First-principles data

| Crystal | Space group | Case | Theory | Remark | Result |
|---|---|---|---|---|---|
| the aqueous cleavage of the Si-N bond of Si(SiH3)(NH2)2-NHSiH3 (a cluster model of silicon-rich nitride) by HF | - | 3 further explicit waters, etchant at 1 mol/L, associative path | B3LYP-D4/C-PCM | this method missed its lab check; probably overstates the barrier, as another protonated group would leave first; ωB97M-V's Si-N barriers are far below those from measured etch rates | Gibbs energy change at 25 °C on going from the structure at the foot of the ωB97M-V barrier to the one at its top 72.4 kJ mol⁻¹ |
| CNH2 adsorbed on Al/Co-terminated CoAl(110) | - | - | rev-vdW-DF2 | - | shortest C-Co distance (adsorbate C, surface Co) 1.84 Å; shortest C-Al distance (adsorbate C, surface Al) 2.44 Å; d(C–N) in the adsorbate 1.34 Å; d(N–H) in the adsorbate 1.02 Å |
| a-InGaZnO4 | - | O atom (bonded to 2 Ga and 1 Zn; 3.20 Å from the defect) at an O vacancy (charge 0; the missing O was bonded to 1 Ga and 2 Zn; nearest metals Zn at 1.8 Å, Zn at 2.4 Å, Ga at 3.5 Å, Zn at 3.6 Å and Zn at 3.6 Å) | LAK on r²SCAN geometries | such values missed their lab check; a learned potential made the glass; it may ionize in a larger cell; includes a lasting rearrangement of the glass | ¹⁷O NMR quadrupolar coupling parameter C_Q 4.17 MHz |
| 3C-silicon carbide | F-43m, cubic | native carbon interstitial (C_i), 3C polytype, charge +1, spin 1/2, about D2 symmetry | PBEsol on HSE06 geometries | - | total net spin on carbon atoms 0.79 electrons; total net spin on silicon atoms 0.21 electrons |
| F on O's site in amorphous In-Ga-Zn oxide (In:Ga:Zn = 10:1:1) | - | at an O site originally bonded to In at 2.07 Å, In at 2.10 Å, In at 2.16 Å, Fermi level at the conduction band minimum, against ½F2 and ½O2 | HSE06 (relaxed in HSE06) | a learned potential made the glass; not checked against measurements; one site in one model; the ion has left its site, so it's more like an interstitial near a neutral vacancy | charged-state formation energy (q = -1) 0.71 eV |
| perovskite-type CaSnO3 | - | stress-free, space group Pnma | r²SCAN+rVV10 | not checked against measurements | avg. bond distance for Ca 2.429 Å; effective coordination number of Ca 6.5; avg. bond distance for Sn 2.062 Å; effective coordination number of Sn 6 |
| (111) face of bare rhodium | - | ordered monolayer of the thiol C8H18S (R-SH → RS* + ½ H2, R = octyl), 5.36 molecules per nm², 1 per cell | rev-vdW-DF2 | this kind of calculation missed its lab check | monolayer thickness (top atom of the uncoated surface to top atom of the molecules, excluding H) 12.2 Å |
| titanium disilicide | Fddd, orthorhombic | randomly distributed Ge_Si substitutional defects, 11.9 per 100 lattice sites, or 18% of the Si sites, atoms at rest, averaged over directions | PBEsol + Kubo-Greenwood | not checked against measurements; over 15% unsure, as the sampled cells differ; the extrapolation to zero broadening is over 20% unsure; may be somewhat high, as the method gives the perfect crystal a resistivity too | ρ0 4.3 μΩ·cm; ρ_res/c (c = defect concentration) 0.36 μΩ cm per % of sites |